First-principles data

Within r2SCAN, epsilon-silver vanadium oxide is found to have a field gradient Vzz (Ag) of 6.11 ×10²¹ V/m² and a field gradient's asymmetry (Ag) of 0.13. HfCu4Zn5 (P4/mmm) was studied in r2SCAN, where its absorption of a small sphere in water (400 to 700 nm) equals 26 μm²/μm³ and its absorption of a small sphere in water (700 to 1350 nm) equals 1.8 μm²/μm³. CaAl2Se4 (P4/nbm) was studied in r²SCAN+rVV10, where its volume equals 24.8 Å³ per atom. Within r²SCAN+rVV10, Cs2Sc2TeSe3 (P3m1) is found to have a nearest neighbours (Sc–Se) of 2.75 Å, a nearest neighbours (Sc–Te) of 2.91 Å and a nearest neighbours (Cs–Se) of 3.53 Å. Nd2SnS5 (Pbam) was studied in r2SCAN, where its formation energy equals -1.69 eV per atom. Within r2SCAN, GaGe4V20S40 (I-4) is found to have an electron effective mass of 2.20 electron masses. La2YSn7 (Cmmm) was studied in r2SCAN, where its interband ε2 (3 eV) equals 17 and its interband ε2 (5 eV) equals 6.8. LaCrF6 (R-3m) was studied in r²SCAN+U, where its mean spins with what they induce (Cr) equals 3 μB. Ti2Mn2RuIrSi2 (P-4m2) was studied in r2SCAN, where its resistivity times mean free path along worst axis equals 23.3 ×10⁻¹⁶ Ω m² and its spin polarisation of current equals -71 %. K2PtS15 (Cc) was studied in r²SCAN+rVV10, where its cohesive energy with spin-orbit coupling equals 3.30 eV/atom. Zr2Mo3Mn (R-3m) was studied in r2SCAN, where its mean Bader basin volume (Zr) equals 15.1 Å³, its mean Bader basin volume (Mo) equals 20.2 Å³ and its mean Bader basin volume (Mn) equals 15.5 Å³. Na2Ni3F8 (C2/m) was studied in HSE06, where its calculated least direct gap equals 6.19 eV.